Relaxed structures from a DFT study of the reaction O-H* + Al(OMe)3 → O-Al(OMe)2* + MeOH (first ligand exchange) on hydroxylated α-Al2O3(0001), with 15.3 bridging OH per nm²

They can include metastable forms, forms that only their symmetry keeps from distorting, and reference structures, such as a clean host or a free molecule. Many lattices were held, and may come from another functional. Learned potentials proposed many of the starting structures, and made any amorphous part.

A slab (50 Al, 2 C, 26 H and 86 O atoms), relaxed in r2SCAN+rVV10 with the first 35 atoms held:
164
Lattice="12.5758 0 0 -6.2879 10.891 0 0 0 25" pbc="T T F"
Al 0.001 0 6
Al 8.085 1.556 6
Al 3.594 3.112 6
Al -0.897 4.668 6
Al 7.187 6.224 6
Al 2.696 7.78 6
Al -1.796 9.335 6
O 11.002 0.59 6.137
O 1.299 1.069 6.137
O 3.871 1.453 6.137
O 6.511 2.146 6.137
O 9.383 2.625 6.137
O -0.621 3.009 6.137
O 2.019 3.702 6.137
O 4.892 4.181 6.137
O 7.464 4.565 6.137
O -2.472 5.258 6.137
O 0.401 5.737 6.137
O 2.972 6.121 6.137
O 5.612 6.814 6.137
O -4.091 7.293 6.137
O -1.519 7.677 6.137
O 1.121 8.369 6.137
O 3.994 8.848 6.137
O 6.565 9.233 6.137
O -3.37 9.925 6.137
O -0.498 10.404 6.137
O 2.074 10.789 6.137
Al 5.391 1.038 7.002
Al 0.899 2.594 7.002
Al 8.984 4.149 7.002
Al 4.492 5.705 7.002
Al 0.001 7.261 7.002
Al -4.491 8.817 7.002
Al 3.594 10.373 7.002
Al 2.696 0.52 7.278
Al 10.78 2.077 7.28
Al 6.287 3.63 7.278
Al 1.796 5.185 7.278
Al -2.692 6.742 7.279
Al 5.39 8.3 7.276
Al 0.898 9.854 7.278
O 4.277 0.064 8.278
O 6.789 0.557 8.274
O 9.599 0.932 8.279
O -0.217 1.623 8.279
O 2.296 2.113 8.273
O 5.106 2.486 8.272
O 7.866 3.181 8.284
O 10.379 3.672 8.278
O 0.613 4.043 8.275
O 3.377 4.737 8.275
O 5.89 5.232 8.275
O 8.697 5.599 8.279
O -1.114 6.289 8.279
O 1.398 6.78 8.273
O 4.21 7.158 8.278
O 6.969 7.847 8.28
O -3.093 8.338 8.276
O -0.282 8.71 8.273
O 2.485 9.402 8.281
O 4.992 9.894 8.281
O -4.772 10.267 8.275
Al 0.005 0.005 9.147
Al 3.591 3.109 9.15
Al 7.186 6.225 9.141
Al 2.693 7.775 9.139
Al 8.086 1.552 9.151
Al -0.895 4.666 9.155
Al -1.789 9.331 9.151
Al 5.382 1.033 9.604
Al 0.897 2.6 9.611
Al 8.978 4.152 9.61
Al 4.48 5.703 9.603
Al 0 7.255 9.611
Al -4.482 8.824 9.6
Al 3.591 10.374 9.611
O 4.712 4.074 10.435
O 1.31 8.269 10.444
O 8.363 0.122 10.464
O 11.185 0.476 10.471
O 1.11 0.964 10.461
O 3.87 1.678 10.457
O 6.692 2.026 10.456
O 9.191 2.522 10.464
O -0.626 3.233 10.463
O 2.203 3.59 10.454
O 7.443 4.798 10.472
O -2.293 5.147 10.464
O 0.215 5.627 10.465
O 2.974 6.354 10.459
O 5.784 6.707 10.476
O 8.299 7.188 10.455
O -1.519 7.902 10.457
O 3.818 8.738 10.484
O 6.573 9.465 10.451
O -3.182 9.814 10.464
O -0.682 10.297 10.46
Al 6.265 3.607 11.349
Al 5.421 8.317 11.347
Al 2.7 0.52 11.388
Al 10.777 2.079 11.39
Al 1.807 5.174 11.43
Al -2.685 6.743 11.386
Al 0.903 9.855 11.387
Al 12.555 0.033 11.717
Al 8.056 1.591 11.724
Al 3.561 3.138 11.719
Al -0.917 4.689 11.724
Al 7.18 6.262 11.7
Al 2.647 7.778 11.688
Al -1.812 9.359 11.72
O 6.942 0.445 12.598
O 9.595 1.108 12.569
O -0.433 1.541 12.627
O 2.444 1.985 12.597
O 5.114 2.704 12.57
O 7.637 3.141 12.592
O 10.519 3.559 12.598
H 8.4 3.746 12.615
O 0.605 4.209 12.586
O 3.182 4.652 12.567
O 8.693 5.769 12.563
O -1.326 6.212 12.621
O 1.541 6.674 12.588
H -0.557 6.812 12.644
O 6.774 7.78 12.601
O -2.943 8.224 12.598
H 7.53 8.396 12.633
O -0.268 8.884 12.555
O 2.295 9.3 12.618
O 5.153 9.754 12.613
H 3.022 9.948 12.63
O -4.774 10.43 12.564
O -2.218 10.877 12.622
H 4.816 0.61 12.661
H 0.315 2.166 12.665
O 5.984 5.205 12.653
O 4.235 7.301 12.669
H 2.833 1.737 13.44
H -1.678 3.296 13.442
H 6.411 4.798 13.432
H -2.562 7.941 13.434
H 4.194 7.93 13.404
H 5.622 9.478 13.409
H 7.29 0.189 13.456
H 9.77 1.362 13.476
H 5.234 3.062 13.468
H 0.804 4.498 13.479
H 8.855 6.005 13.477
H 1.892 6.535 13.499
H -0.086 9.091 13.472
H -4.599 10.707 13.465
Al 4.25 5.539 13.595
O 5.126 4.498 14.769
O 3.089 6.291 14.751
H 3.497 8.27 15.284
C 3.395 7.252 15.715
H 4.514 2.953 15.998
C 4.675 4.042 16.018
H 4.332 7.026 16.249
H 3.729 4.516 16.309
H 2.598 7.318 16.467
H 5.42 4.248 16.797

A slab (50 Al, 2 C, 26 H and 86 O atoms), relaxed in r2SCAN+rVV10 with the first 35 atoms held:
164
Lattice="12.5758 0 0 -6.2879 10.891 0 0 0 25" pbc="T T F"
Al 0.001 0 6
Al 8.085 1.556 6
Al 3.594 3.112 6
Al -0.897 4.668 6
Al 7.187 6.224 6
Al 2.696 7.78 6
Al -1.796 9.335 6
O 11.002 0.59 6.137
O 1.299 1.069 6.137
O 3.871 1.453 6.137
O 6.511 2.146 6.137
O 9.383 2.625 6.137
O -0.621 3.009 6.137
O 2.019 3.702 6.137
O 4.892 4.181 6.137
O 7.464 4.565 6.137
O -2.472 5.258 6.137
O 0.401 5.737 6.137
O 2.972 6.121 6.137
O 5.612 6.814 6.137
O -4.091 7.293 6.137
O -1.519 7.677 6.137
O 1.121 8.369 6.137
O 3.994 8.848 6.137
O 6.565 9.233 6.137
O -3.37 9.925 6.137
O -0.498 10.404 6.137
O 2.074 10.789 6.137
Al 5.391 1.038 7.002
Al 0.899 2.594 7.002
Al 8.984 4.149 7.002
Al 4.492 5.705 7.002
Al 0.001 7.261 7.002
Al -4.491 8.817 7.002
Al 3.594 10.373 7.002
Al 2.696 0.52 7.278
Al 10.78 2.076 7.28
Al 6.287 3.63 7.278
Al 1.796 5.185 7.278
Al -2.692 6.742 7.279
Al 5.39 8.3 7.276
Al 0.898 9.854 7.278
O 4.277 0.064 8.277
O 6.789 0.557 8.274
O 9.599 0.932 8.278
O -0.217 1.623 8.279
O 2.295 2.113 8.272
O 5.105 2.486 8.272
O 7.866 3.181 8.283
O 10.379 3.672 8.278
O 0.613 4.043 8.275
O 3.377 4.737 8.275
O 5.89 5.232 8.275
O 8.697 5.599 8.28
O -1.114 6.289 8.279
O 1.398 6.78 8.273
O 4.21 7.158 8.278
O 6.969 7.847 8.28
O -3.093 8.338 8.276
O -0.282 8.71 8.273
O 2.486 9.402 8.281
O 4.992 9.894 8.281
O -4.772 10.267 8.275
Al 0.005 0.005 9.147
Al 3.591 3.11 9.15
Al 7.186 6.225 9.141
Al 2.693 7.775 9.14
Al 8.086 1.552 9.15
Al -0.895 4.666 9.155
Al -1.789 9.332 9.151
Al 5.381 1.033 9.604
Al 0.896 2.6 9.611
Al 8.978 4.152 9.61
Al 4.479 5.704 9.603
Al 0 7.255 9.61
Al -4.482 8.824 9.601
Al 3.592 10.374 9.611
O 4.712 4.075 10.435
O 1.309 8.269 10.444
O 8.363 0.123 10.463
O 11.185 0.476 10.471
O 1.11 0.965 10.461
O 3.869 1.678 10.456
O 6.693 2.027 10.454
O 9.191 2.522 10.463
O -0.626 3.233 10.463
O 2.203 3.59 10.453
O 7.442 4.798 10.473
O -2.293 5.147 10.465
O 0.215 5.627 10.466
O 2.973 6.355 10.46
O 5.784 6.707 10.477
O 8.299 7.187 10.455
O -1.519 7.902 10.457
O 3.819 8.738 10.484
O 6.573 9.465 10.451
O -3.182 9.814 10.464
O -0.682 10.297 10.459
Al 6.265 3.607 11.348
Al 5.422 8.317 11.349
Al 2.7 0.52 11.388
Al 10.777 2.079 11.391
Al 1.807 5.175 11.43
Al -2.685 6.743 11.386
Al 0.903 9.856 11.386
Al 12.555 0.033 11.717
Al 8.056 1.592 11.722
Al 3.56 3.139 11.719
Al -0.917 4.689 11.724
Al 7.18 6.262 11.701
Al 2.647 7.779 11.689
Al -1.812 9.359 11.72
O 6.939 0.448 12.593
O 9.593 1.108 12.569
O -0.433 1.541 12.628
O 2.444 1.986 12.597
O 5.113 2.705 12.568
O 7.636 3.141 12.591
O 10.519 3.559 12.599
H 8.399 3.745 12.615
O 0.605 4.209 12.586
O 3.182 4.653 12.566
O 8.693 5.769 12.563
O -1.326 6.212 12.621
O 1.54 6.675 12.589
H -0.557 6.812 12.644
O 6.775 7.781 12.601
O -2.943 8.224 12.598
H 7.53 8.397 12.633
O -0.268 8.885 12.555
O 2.294 9.302 12.617
O 5.153 9.755 12.613
H 3.02 9.95 12.63
O -4.774 10.431 12.565
O -2.218 10.877 12.621
H 4.817 0.61 12.658
H 0.314 2.166 12.665
O 5.985 5.206 12.657
O 4.234 7.3 12.67
H 2.834 1.737 13.44
H -1.677 3.295 13.441
H 6.415 4.795 13.432
H -2.563 7.941 13.435
H 4.19 7.927 13.407
H 5.62 9.481 13.41
H 7.285 0.196 13.453
H 9.767 1.362 13.476
H 5.231 3.062 13.467
H 0.804 4.498 13.479
H 8.855 6.004 13.477
H 1.89 6.542 13.5
H -0.085 9.092 13.472
H -4.6 10.709 13.465
Al 4.252 5.538 13.594
O 3.093 6.295 14.75
O 5.116 4.486 14.767
H 3.849 8.141 15.394
C 3.415 7.19 15.77
H 4.599 2.921 16.012
C 4.631 4.021 16
H 3.619 4.391 16.208
H 2.518 7.467 16.339
H 4.145 6.769 16.478
H 5.288 4.336 16.823

A slab (50 Al, 2 C, 26 H and 86 O atoms), relaxed in r2SCAN+rVV10 with the first 35 atoms held:
164
Lattice="12.5758 0 0 -6.2879 10.891 0 0 0 25" pbc="T T F"
Al 0.001 0 6
Al 8.085 1.556 6
Al 3.594 3.112 6
Al -0.897 4.668 6
Al 7.187 6.224 6
Al 2.696 7.78 6
Al -1.796 9.335 6
O 11.002 0.59 6.137
O 1.299 1.069 6.137
O 3.871 1.453 6.137
O 6.511 2.146 6.137
O 9.383 2.625 6.137
O -0.621 3.009 6.137
O 2.019 3.702 6.137
O 4.892 4.181 6.137
O 7.464 4.565 6.137
O -2.472 5.258 6.137
O 0.401 5.737 6.137
O 2.972 6.121 6.137
O 5.612 6.814 6.137
O -4.091 7.293 6.137
O -1.519 7.677 6.137
O 1.121 8.369 6.137
O 3.994 8.848 6.137
O 6.565 9.233 6.137
O -3.37 9.925 6.137
O -0.498 10.404 6.137
O 2.074 10.789 6.137
Al 5.391 1.038 7.002
Al 0.899 2.594 7.002
Al 8.984 4.149 7.002
Al 4.492 5.705 7.002
Al 0.001 7.261 7.002
Al -4.491 8.817 7.002
Al 3.594 10.373 7.002
Al 2.695 0.519 7.28
Al 10.78 2.073 7.278
Al 6.29 3.63 7.277
Al 1.798 5.188 7.277
Al -2.695 6.743 7.276
Al 5.39 8.299 7.28
Al 0.901 9.854 7.277
O 4.276 0.069 8.281
O 6.788 0.557 8.275
O 9.601 0.93 8.275
O -0.211 1.622 8.277
O 2.297 2.122 8.287
O 5.11 2.489 8.282
O 7.869 3.175 8.278
O 10.377 3.669 8.27
O 0.621 4.045 8.283
O 3.381 4.729 8.281
O 5.889 5.222 8.279
O 8.698 5.598 8.275
O -1.119 6.291 8.269
O 1.398 6.784 8.274
O 4.209 7.151 8.276
O 6.972 7.847 8.277
O -3.094 8.34 8.274
O -0.285 8.713 8.277
O 2.478 9.4 8.277
O 4.992 9.893 8.275
O -4.773 10.27 8.278
Al 8.091 1.548 9.149
Al -0.909 4.666 9.139
Al 7.189 6.224 9.147
Al 0.002 -0.001 9.152
Al 3.603 3.111 9.152
Al 2.698 7.78 9.158
Al -1.801 9.336 9.151
Al 5.393 1.031 9.607
Al 0.898 2.597 9.612
Al 8.978 4.145 9.606
Al 4.497 5.707 9.605
Al -0.012 7.277 9.593
Al -4.494 8.817 9.609
Al 3.595 10.364 9.611
O -0.632 3.231 10.44
O 0.182 5.643 10.428
O 2.969 6.319 10.449
O 8.363 0.114 10.457
O 11.192 0.477 10.46
O 1.12 0.972 10.468
O 3.867 1.679 10.46
O 6.703 2.025 10.457
O 9.197 2.514 10.46
O 2.224 3.614 10.499
O 4.703 4.079 10.49
O 7.461 4.786 10.46
O -2.294 5.139 10.458
O 5.806 6.701 10.454
O 8.303 7.184 10.457
O -1.526 7.901 10.453
O 1.306 8.237 10.467
O 3.802 8.731 10.456
O 6.567 9.462 10.459
O -3.183 9.812 10.464
O -0.68 10.293 10.464
Al 1.724 5.229 11.299
Al 2.7 0.51 11.388
Al 10.782 2.067 11.382
Al 6.311 3.615 11.373
Al -2.69 6.734 11.383
Al 5.39 8.303 11.392
Al 0.911 9.837 11.383
Al 12.56 0.022 11.725
Al 8.069 1.563 11.719
Al 3.588 3.107 11.727
Al -0.924 4.672 11.71
Al 7.167 6.252 11.71
Al 2.673 7.761 11.748
Al -1.81 9.345 11.719
O 5.146 2.623 12.538
O 0.644 4.2 12.495
O 4.252 7.345 12.531
O 6.947 0.429 12.608
H 4.841 0.584 12.634
O 9.61 1.097 12.559
O -0.418 1.549 12.617
O 2.467 2.004 12.626
H 0.324 2.18 12.627
O 7.665 3.094 12.618
O -2.043 3.549 12.601
H 8.423 3.705 12.645
O 6.024 5.11 12.595
O 8.699 5.761 12.56
O -1.317 6.196 12.607
O 6.775 7.769 12.614
O -2.936 8.213 12.604
H 7.532 8.379 12.643
O -0.266 8.855 12.556
O 2.266 9.301 12.62
O 5.138 9.791 12.594
O -4.759 10.442 12.564
O -2.21 10.869 12.621
H 4.301 5.059 12.692
O 1.689 6.549 12.657
H -0.563 6.81 12.658
H 3.04 9.891 12.65
O 3.408 4.626 12.822
H 7.354 0.128 13.426
H 2.863 1.699 13.448
H -1.661 3.282 13.441
H 6.387 4.852 13.447
H -2.547 7.93 13.436
H 5.458 9.481 13.445
H 9.789 1.334 13.469
H 5.36 2.785 13.457
H 0.726 4.377 13.461
H 8.868 6.019 13.467
H 4.399 7.408 13.487
H -0.086 9.088 13.467
H -4.6 10.68 13.477
Al 2.52 5.745 13.965
O 1.398 4.82 14.932
O 3.665 6.56 14.975
H 1.367 2.784 15.295
C 1.767 3.716 15.722
H 2.86 3.601 15.808
C 3.621 6.697 16.374
H 1.366 3.821 16.737
H 3.769 7.746 16.658
H 4.417 6.106 16.847
H 2.661 6.366 16.793

A slab (50 Al, 2 C, 26 H and 86 O atoms), relaxed in r2SCAN+rVV10 with the first 35 atoms held:
164
Lattice="12.5758 0 0 -6.2879 10.891 0 0 0 25" pbc="T T F"
Al 0.001 0 6
Al 8.085 1.556 6
Al 3.594 3.112 6
Al -0.897 4.668 6
Al 7.187 6.224 6
Al 2.696 7.78 6
Al -1.796 9.335 6
O 11.002 0.59 6.137
O 1.299 1.069 6.137
O 3.871 1.453 6.137
O 6.511 2.146 6.137
O 9.383 2.625 6.137
O -0.621 3.009 6.137
O 2.019 3.702 6.137
O 4.892 4.181 6.137
O 7.464 4.565 6.137
O -2.472 5.258 6.137
O 0.401 5.737 6.137
O 2.972 6.121 6.137
O 5.612 6.814 6.137
O -4.091 7.293 6.137
O -1.519 7.677 6.137
O 1.121 8.369 6.137
O 3.994 8.848 6.137
O 6.565 9.233 6.137
O -3.37 9.925 6.137
O -0.498 10.404 6.137
O 2.074 10.788 6.137
Al 5.39 1.038 7.002
Al 0.899 2.594 7.002
Al 8.984 4.149 7.002
Al 4.492 5.705 7.002
Al 0.001 7.261 7.002
Al -4.49 8.817 7.002
Al 3.594 10.373 7.002
Al 2.696 0.52 7.278
Al 10.781 2.076 7.28
Al 6.288 3.63 7.277
Al 1.797 5.186 7.279
Al -2.692 6.742 7.28
Al 5.39 8.3 7.278
Al 0.898 9.854 7.277
O 4.277 0.063 8.277
O 6.789 0.556 8.272
O 9.6 0.933 8.277
O -0.216 1.624 8.279
O 2.295 2.115 8.273
O 5.107 2.486 8.272
O 7.867 3.182 8.285
O 10.379 3.672 8.278
O 0.615 4.044 8.277
O 3.377 4.736 8.275
O 5.891 5.232 8.276
O 8.696 5.598 8.284
O -1.114 6.288 8.281
O 1.397 6.781 8.272
O 4.211 7.157 8.278
O 6.968 7.847 8.283
O -3.094 8.337 8.277
O -0.282 8.709 8.274
O 2.483 9.402 8.278
O 4.992 9.895 8.279
O -4.773 10.268 8.276
Al 0.004 0.005 9.15
Al 8.087 1.549 9.148
Al 3.592 3.109 9.149
Al 7.184 6.227 9.147
Al 2.692 7.777 9.139
Al -0.894 4.666 9.156
Al -1.79 9.329 9.151
Al 5.38 1.027 9.6
Al 0.899 2.6 9.612
Al 8.978 4.153 9.611
Al 4.479 5.709 9.603
Al 0.001 7.255 9.611
Al -4.486 8.825 9.605
Al 3.594 10.374 9.61
O 3.869 1.679 10.45
O 6.698 2.018 10.444
O 4.715 4.083 10.436
O 1.309 8.265 10.448
O 8.366 0.123 10.461
O 11.186 0.479 10.468
O 1.111 0.966 10.463
O 9.192 2.523 10.464
O -0.624 3.235 10.463
O 2.206 3.592 10.459
O 7.439 4.797 10.485
O -2.291 5.149 10.466
O 0.219 5.63 10.472
O 2.966 6.352 10.454
O 5.787 6.7 10.487
O 8.299 7.187 10.458
O -1.518 7.901 10.458
O 3.816 8.738 10.469
O 6.568 9.464 10.454
O -3.182 9.815 10.464
O -0.68 10.295 10.459
Al 6.269 3.584 11.323
Al 2.701 0.523 11.388
Al 10.78 2.079 11.39
Al 1.816 5.176 11.431
Al -2.684 6.746 11.386
Al 5.407 8.314 11.367
Al 0.908 9.854 11.387
Al 12.554 0.028 11.72
Al 8.062 1.586 11.722
Al 3.565 3.142 11.721
Al -0.915 4.692 11.723
Al 7.182 6.272 11.713
Al 2.663 7.783 11.686
Al -1.81 9.362 11.72
O 5.127 2.706 12.537
O 6.942 0.448 12.593
O 9.597 1.114 12.569
O -0.43 1.542 12.627
O 2.451 1.989 12.602
O 7.639 3.146 12.585
O -2.054 3.563 12.597
H 8.413 3.74 12.592
O 0.609 4.211 12.583
O 3.186 4.662 12.583
O 8.699 5.773 12.566
O -1.324 6.214 12.624
O 1.553 6.68 12.608
H -0.564 6.824 12.645
O 4.235 7.284 12.605
O 6.775 7.792 12.604
O -2.939 8.227 12.598
H 7.521 8.419 12.633
O -0.267 8.883 12.557
O 2.293 9.303 12.609
O 5.137 9.765 12.6
H 3.034 9.934 12.634
O -4.771 10.433 12.564
O -2.214 10.882 12.619
H 4.82 0.617 12.654
H 0.321 2.162 12.661
O 6.023 5.226 12.751
H 2.844 1.736 13.442
H 5.214 3.086 13.445
H -1.68 3.293 13.441
H 6.519 4.723 13.422
H -2.561 7.948 13.436
H 5.537 9.482 13.428
H 7.284 0.196 13.455
H 9.775 1.348 13.48
H 0.793 4.487 13.482
H 8.868 6.017 13.477
H 1.901 6.551 13.504
H 4.158 7.75 13.459
H -0.083 9.099 13.472
H -4.602 10.703 13.468
Al 4.33 5.487 13.6
O 4.952 4.19 14.714
O 3.556 6.555 14.806
H 3.057 3.588 15.354
H 4.34 2.362 15.451
C 4.129 3.438 15.565
C 3.544 6.473 16.207
H 4.295 3.69 16.62
H 2.733 5.826 16.571
H 4.487 6.076 16.604
H 3.388 7.471 16.636

A slab (50 Al, 2 C, 26 H and 86 O atoms), relaxed in r2SCAN+rVV10 with the first 35 atoms held:
164
Lattice="12.5758 0 0 -6.2879 10.891 0 0 0 25" pbc="T T F"
Al 0.001 0 6
Al 8.085 1.556 6
Al 3.594 3.112 6
Al -0.897 4.668 6
Al 7.187 6.224 6
Al 2.696 7.78 6
Al -1.796 9.335 6
O 11.002 0.59 6.137
O 1.299 1.069 6.137
O 3.871 1.453 6.137
O 6.511 2.146 6.137
O 9.383 2.625 6.137
O -0.621 3.009 6.137
O 2.019 3.702 6.137
O 4.892 4.181 6.137
O 7.464 4.565 6.137
O -2.472 5.258 6.137
O 0.401 5.737 6.137
O 2.972 6.121 6.137
O 5.612 6.814 6.137
O -4.091 7.293 6.137
O -1.519 7.677 6.137
O 1.121 8.369 6.137
O 3.994 8.848 6.137
O 6.565 9.233 6.137
O -3.37 9.925 6.137
O -0.498 10.404 6.137
O 2.074 10.788 6.137
Al 5.39 1.038 7.002
Al 0.899 2.594 7.002
Al 8.984 4.149 7.002
Al 4.492 5.705 7.002
Al 0.001 7.261 7.002
Al -4.49 8.817 7.002
Al 3.594 10.373 7.002
Al 2.698 0.522 7.279
Al 10.779 2.076 7.279
Al 6.287 3.629 7.28
Al 1.796 5.184 7.278
Al -2.692 6.741 7.276
Al 5.389 8.299 7.277
Al 0.899 9.855 7.279
O 4.279 0.067 8.28
O 6.79 0.559 8.277
O 9.599 0.931 8.279
O -0.218 1.624 8.279
O 2.294 2.114 8.279
O 5.105 2.487 8.278
O 7.866 3.18 8.281
O 10.377 3.671 8.276
O 0.612 4.041 8.276
O 3.373 4.732 8.279
O 5.884 5.23 8.277
O 8.698 5.602 8.272
O -1.116 6.291 8.277
O 1.396 6.776 8.274
O 4.202 7.155 8.277
O 6.971 7.848 8.278
O -3.088 8.341 8.277
O -0.279 8.711 8.274
O 2.489 9.399 8.284
O 4.993 9.892 8.286
O -4.768 10.271 8.271
Al 0.01 0.012 9.147
Al 7.187 6.222 9.138
Al 2.687 7.769 9.144
Al 8.084 1.555 9.154
Al 3.592 3.105 9.165
Al -0.9 4.666 9.151
Al -1.781 9.338 9.15
Al 5.386 1.042 9.614
Al 0.891 2.599 9.613
Al 8.972 4.15 9.607
Al 4.473 5.693 9.602
Al 0.002 7.254 9.609
Al -4.465 8.826 9.59
Al 3.59 10.373 9.61
O 8.297 7.193 10.45
O 1.319 8.267 10.438
O 6.596 9.484 10.43
O 8.366 0.119 10.464
O 11.186 0.472 10.471
O 1.107 0.97 10.468
O 3.869 1.678 10.469
O 6.689 2.035 10.47
O 9.19 2.52 10.461
O -0.635 3.229 10.463
O 2.193 3.585 10.471
O 4.688 4.07 10.456
O 7.449 4.802 10.45
O -2.3 5.15 10.459
O 0.2 5.617 10.454
O 2.961 6.332 10.473
O 5.769 6.729 10.461
O -1.514 7.904 10.458
O 3.826 8.714 10.487
O -3.176 9.818 10.461
O -0.676 10.299 10.464
Al 5.461 8.364 11.285
Al 2.698 0.52 11.388
Al 10.768 2.075 11.389
Al 6.269 3.637 11.4
Al 1.771 5.151 11.417
Al -2.691 6.751 11.379
Al 0.915 9.844 11.385
Al 12.55 0.036 11.733
Al 8.053 1.586 11.724
Al -0.945 4.69 11.718
Al 7.199 6.245 11.701
Al 2.681 7.77 11.706
Al -1.809 9.362 11.717
Al 3.554 3.151 11.751
H 4.73 6.447 12.354
O 6.004 5.168 12.502
O 1.511 6.674 12.528
O 5.119 9.73 12.549
O 6.952 0.426 12.609
O 9.595 1.102 12.57
O -0.441 1.54 12.638
O 2.434 1.974 12.604
O 5.099 2.688 12.595
O 7.638 3.107 12.613
O 10.507 3.557 12.605
O 0.565 4.213 12.591
O 8.716 5.776 12.553
O -1.332 6.224 12.613
H -0.591 6.854 12.594
O 6.737 7.768 12.572
O -2.947 8.232 12.592
H 7.473 8.404 12.646
O -0.27 8.875 12.57
O 2.298 9.28 12.617
O -4.78 10.419 12.561
O -2.219 10.874 12.628
H 4.811 0.612 12.661
H 0.309 2.161 12.671
H 8.377 3.737 12.665
O 3.103 4.617 12.654
H 3.052 9.896 12.651
O 4.135 7.119 12.781
H 7.353 0.163 13.442
H 2.822 1.707 13.442
H -1.66 3.285 13.432
H -2.564 7.94 13.424
H 5.4 9.375 13.398
H 9.758 1.385 13.47
H 5.267 2.986 13.494
H 0.763 4.496 13.487
H 5.89 5.038 13.466
H 8.874 5.982 13.474
H 1.376 6.678 13.493
H -0.122 9.177 13.467
H -4.606 10.669 13.469
Al 3.515 5.748 13.883
O 4.872 5.177 14.844
O 2.21 6.21 14.942
H 6.264 6.687 15.179
C 5.6 6.003 15.729
C 2.111 6.094 16.34
H 6.213 5.384 16.394
H 4.94 6.616 16.359
H 1.107 5.754 16.618
H 2.835 5.374 16.743
H 2.285 7.062 16.827

A slab (50 Al, 3 C, 30 H and 87 O atoms), relaxed in r2SCAN+rVV10 with the first 35 atoms held:
170
Lattice="12.5758 0 0 -6.2879 10.891 0 0 0 22.5" pbc="T T F"
Al 0.001 0 6
Al 8.085 1.556 6
Al 3.594 3.112 6
Al -0.897 4.668 6
Al 7.187 6.224 6
Al 2.696 7.78 6
Al -1.796 9.335 6
O 11.002 0.59 6.137
O 1.299 1.069 6.137
O 3.871 1.453 6.137
O 6.511 2.146 6.137
O 9.383 2.625 6.137
O -0.621 3.009 6.137
O 2.019 3.702 6.137
O 4.892 4.181 6.137
O 7.464 4.565 6.137
O -2.472 5.258 6.137
O 0.401 5.737 6.137
O 2.972 6.121 6.137
O 5.612 6.814 6.137
O -4.091 7.293 6.137
O -1.519 7.677 6.137
O 1.121 8.369 6.137
O 3.994 8.848 6.137
O 6.565 9.233 6.137
O -3.37 9.925 6.137
O -0.498 10.404 6.137
O 2.074 10.789 6.137
Al 5.391 1.038 7.002
Al 0.899 2.594 7.002
Al 8.984 4.149 7.002
Al 4.492 5.705 7.002
Al 0.001 7.261 7.002
Al -4.491 8.817 7.002
Al 3.594 10.373 7.002
Al 2.695 0.518 7.279
Al 10.78 2.073 7.28
Al 6.291 3.631 7.277
Al 1.796 5.188 7.277
Al -2.695 6.743 7.278
Al 5.39 8.299 7.281
Al 0.9 9.854 7.278
O 4.277 0.068 8.277
O 6.788 0.559 8.276
O 9.601 0.93 8.276
O -0.212 1.622 8.28
O 2.296 2.12 8.281
O 5.11 2.49 8.277
O 7.87 3.176 8.278
O 10.38 3.67 8.273
O 0.62 4.043 8.282
O 3.378 4.732 8.278
O 5.888 5.224 8.277
O 8.699 5.598 8.276
O -1.118 6.291 8.273
O 1.397 6.782 8.274
O 4.206 7.152 8.28
O 6.97 7.846 8.278
O -3.095 8.34 8.275
O -0.285 8.712 8.275
O 2.48 9.401 8.278
O 4.992 9.892 8.278
O -4.774 10.269 8.279
Al 3.6 3.112 9.135
Al -0.904 4.667 9.146
Al -1.799 9.335 9.149
Al 8.091 1.553 9.151
Al 7.188 6.221 9.15
Al 2.692 7.78 9.156
Al -6.287 10.889 9.155
Al 5.396 1.034 9.604
Al 0.897 2.595 9.611
Al 8.979 4.147 9.608
Al 4.493 5.711 9.602
Al -0.008 7.271 9.598
Al -4.497 8.817 9.61
Al 3.595 10.366 9.612
O 3.865 1.673 10.444
O 0.191 5.632 10.435
O 8.363 0.118 10.458
O 11.191 0.476 10.464
O 1.116 0.97 10.468
O 6.7 2.031 10.461
O 9.201 2.515 10.46
O -0.623 3.232 10.455
O 2.22 3.603 10.489
O 4.704 4.081 10.475
O 7.462 4.786 10.46
O -2.291 5.14 10.463
O 2.959 6.317 10.462
O 5.803 6.698 10.461
O 8.302 7.184 10.459
O -1.523 7.902 10.457
O 1.308 8.253 10.456
O 3.805 8.729 10.463
O 6.566 9.458 10.466
O -3.187 9.814 10.464
O -0.684 10.296 10.46
Al 1.738 5.201 11.339
Al 2.694 0.515 11.385
Al 10.784 2.07 11.385
Al 6.308 3.62 11.4
Al -2.693 6.738 11.382
Al 5.391 8.293 11.408
Al 0.905 9.846 11.382
Al 12.555 0.017 11.73
Al 8.068 1.569 11.718
Al 3.607 3.094 11.684
Al -0.92 4.68 11.721
Al 7.172 6.242 11.714
Al 2.682 7.792 11.736
Al -1.818 9.355 11.716
O 5.132 2.649 12.545
O 0.644 4.229 12.54
H 4.035 5.327 12.454
O 1.544 6.646 12.55
O 4.226 7.326 12.53
O 6.939 0.438 12.599
H 4.834 0.603 12.631
O 9.61 1.098 12.561
O -0.419 1.546 12.623
O 2.474 2.029 12.621
H 0.33 2.169 12.646
O 7.679 3.094 12.619
O -2.035 3.551 12.611
H 8.437 3.704 12.643
O 6.046 5.109 12.603
O 8.711 5.764 12.559
O -1.318 6.211 12.614
H -0.573 6.838 12.614
O 6.775 7.762 12.621
O -2.942 8.222 12.603
H 7.531 8.375 12.648
O -0.278 8.875 12.564
O 2.263 9.313 12.622
O 5.135 9.781 12.595
O -4.759 10.453 12.569
O -2.214 10.884 12.616
O 3.316 4.69 12.7
H 3.028 9.914 12.66
H 7.326 0.162 13.435
H 2.887 1.712 13.43
H -1.635 3.265 13.438
H 6.409 4.813 13.444
H -2.549 7.935 13.432
H 9.773 1.353 13.47
H 5.171 2.839 13.495
H 0.806 4.462 13.475
H 8.87 6.012 13.47
H 1.575 6.418 13.487
H 4.355 7.168 13.483
H -0.11 9.149 13.466
H 5.429 9.47 13.455
H -4.603 10.704 13.481
Al 3.367 4.755 14.536
O 1.677 4.969 14.905
O 4.259 6.168 14.984
H 6.254 6.7 14.967
O 4.154 3.321 15.09
H 3.971 1.269 15.233
C 5.511 6.237 15.631
C 3.64 2.187 15.741
H 2.539 2.185 15.767
H 5.872 5.242 15.929
H 0.104 5.694 16.012
C 1.126 5.327 16.156
H 5.434 6.85 16.538
H 1.712 6.12 16.639
H 3.998 2.135 16.777
H 1.086 4.465 16.834
